Computed values

* gaseous Sn(allyl)Cl3, name: (allyl)trichlorotin: G0W0@ωB97X-D3(BJ)//ωB97X-D3(BJ) (remark: not checked against measurements) vertical ionization energy from occupied level 14 (counted from the HOMO, degenerate levels as one) 25.6 eV, vertical ionization energy from occupied level 15 (counted from the HOMO, degenerate levels as one) 25.7 eV
* gaseous InMe(NMe2)2, name: bis(dimethylamido)(methyl)indium: G0W0@ωB97X-D3(BJ)//ωB97X-D3(BJ) (remark: not checked against measurements) vertical ionization energy from occupied level 14 (counted from the HOMO, degenerate levels as one) 21.7 eV, vertical ionization energy from occupied level 15 (counted from the HOMO, degenerate levels as one) 22.5 eV, vertical ionization energy from occupied level 16 (counted from the HOMO, degenerate levels as one) 23.8 eV, vertical ionization energy from occupied level 17 (counted from the HOMO, degenerate levels as one) 23.8 eV, vertical ionization energy from occupied level 18 (counted from the HOMO, degenerate levels as one) 27.0 eV